Within r²SCAN+SOC, hexagonal Sb3S4 (No. 176) (remark: doubtful: it includes the strain energy of another functional's geometry) is found to have an energy of formation of -0.1 eV/atom. Within LDA, rhombohedral CaFeBi2O6 (No. 146) is found to have a largest spin moment on one atom of 1.568 μB.